Computed values

We ran PBEsol on the band of the Si-Ge stretch of GeH3 bonded to Si (mixed with the motion of the slab's own bonds; one mode per cell) at the reacting site after the step Ge2H6(g) → GeH3* + GeH3* (at the two atoms of one dimer (bare Si and bare Ge)) on Si(001)-(2×1) surface terminated with hydrogen except at the reaction site (simulation cell of 2.4 nm²) (remark: not checked against measurements; the product may have lower forms; less sure, as it couples to atoms that were held; rough, from few k-points) and found that its infrared intensity per cell, sum of the two in-plane polarizations is 2.2 km/mol. When the band of the Ta-N stretch of N bonded to two C and Ta (2 modes per cell) at the reacting site after the step Ta(NMe2)5 → Ta(NMe2)4* + NMe2* on adsorbate-free Ru(0001) (simulation cell of 1.0 nm²) is calculated with r²SCAN+rVV10 (remark: not checked against measurements; the product may have lower forms), the IR intensity per cell from the dynamic dipole normal to the surface is 6.8 km/mol. When the band of the bend of GeH bonded to three Ge (4 modes per cell) beside the reacting site before the step H2S(g) → SH* + H* (at two bonded surface atoms (bare Ge and bare Ge)) on otherwise H-terminated Ge(110) (simulation cell of 1.4 nm²) is calculated with r²SCAN+rVV10 (remark: not checked against measurements), the IR intensity per cell from the dynamic dipole normal to the surface is 2.4 km/mol. We ran PBEsol on the band of the symmetric N-C stretch of CH3 bonded to N (4 modes per cell) at the reacting site after the step Hf(NMe2)4 → Hf(NMe2)3* + NMe2* on uncovered GaN(10-10) (simulation cell of 1.0 nm²) (remark: not checked against measurements; the product may have lower forms) and found that its IR intensity per cell from the dynamic dipole normal to the surface is 47 km/mol.